First-principles data

crystal & symmetry & case & method & net magnetization [Bohr magnetons per atom] \\
\hline
tetragonal Fe$_2$Mn$_3$Ni$_3$ & P$\bar{4}$m2 & cell parameters taken from Fe$_2$Pt$_3$Ni$_3$ & GGA-PBE & 2.2 \\